DFT results

We ran Boltzmann equation in PET-MAD, on a structure that the potential relaxed and DFT didn't on RhIr₃S₆ (P-1) (temperature: 300) and found that its share of the lattice thermal conductivity that is tunnelling between modes at 300 K by the Boltzmann equation in a learned potential is 0.53 %, its share of the heat-carrying phonons' scattering that is by four-phonon collisions at 300 K by the Boltzmann equation in a learned potential is 2.2 %, its free path beyond which half of the heat is carried at 300 K by the Boltzmann equation in a learned potential is 130.7 nm, its lattice thermal conductivity along a at 300 K by the Boltzmann equation in a learned potential is 19.79 W/(m K), its lattice thermal conductivity along b at 300 K by the Boltzmann equation in a learned potential is 27.95 W/(m K) and its lattice thermal conductivity along c at 300 K by the Boltzmann equation in a learned potential is 22.91 W/(m K).
When Pb₃SeS₂ (I4/mmm) is calculated with r2SCAN, the volume is 28 Å³/atom.
We ran r²SCAN+rVV10 on ordered SiSb₀.₅As₁.₅ (Pbam) and found that its formation energy is -0.1 eV/atom.
When Nd₂B₅C₃ (Amm2) is calculated with r2SCAN (remark: 4f moments left out), the net magnetic moment is 0.0 μB/atom.
When BeAl₂Se₄ (Pnma) is calculated with r²SCAN+rVV10, the volume is 20 Å³/atom.
When ScAlO3 (Cmc21) is calculated with r2SCAN, the density is 3.34 g/cm³ and the cohesive energy is 6.69 eV/atom. Experiment gives ScAlO3 (perovskite, Pnma) a density of 4.28 g/cm³.
We ran r²SCAN, for the best-conducting or the mean polarisation on Ho3Zr2Al4 (P63/mcm) (remark: above a zero of ε1 at 0.36 eV that is too damped to count) and found that its energy of the lowest plasmon for the best-conducting or the mean polarisation is 14.75 eV.
We ran r²SCAN with the gap of HSE06, with independent particles on GeNBr (Pca2₁) and found that its film's extinction coefficient k at 193 nm is 0.72 and its film's refractive index n at 193 nm is 2.15.
We ran r2SCAN on CsInWO₄BrCl (C2/m) (temperature: 300) and found that its lattice thermal conductivity along c at 300 K by the Boltzmann equation in r2SCAN is 0.41 W/(m K).
We ran r²SCAN+rVV10 on ordered GeSb₀.₅As₁.₅ (Pbam) and found that its density is 5.43 g/cm³, its energy above competing phases is -7 meV/atom and its cohesive energy is 3.40 eV/atom.
When Cs₂LiScF₆ (Fm-3m) is calculated with r2SCAN, the net magnetic moment is 0.0 μB/atom.
We ran strained cells' stresses (r²SCAN+rVV10) on TlBiS₂ (R-3m) (temperature: 600, bands: hse06, carriers: electrons, doping: 19) and found that its longitudinal modulus, as AMSET was given it is 82 GPa.